Compound	Space group	Case	Functional	Result	lab value
Cd₃Mg₂S₃Te₂	#160	uniaxial strain ε = -0.8% along [112̄0]	DFT (PBEsol)	cell volume per atom 28 A^3/atom	-
bixbyite In2O3	Ia-3	-	DFT (r2SCAN)	lattice parameter a 10.16 Å; D_calc 7.037 g/cc; mean nearest-neighbour distance 2.140 Å; minimum first-shell coordination distance d_min of In 2.136 Å; d_max from In to its first coordination shell 2.228 Å	a = 10.117 Å (C-rare earth, 298 K), density 7.179 g/cm³ (D5_3)
AlEuGe₂In	#156	-	hybrid DFT (HSE06)	theoretical bandgap energy 0.0 eV	-
Hf₂N₂NbV	#6	-	DFT (r2SCAN)	formation energy -1.1 eV/atom	-